Computed values

TaRu₇ [Fm3̄m] by PBEsol => volume 13.8 Å³ per atom
In3GaSe4 [P3m1] by r2SCAN+D3(BJ) => volume 28.3 Å³ per atom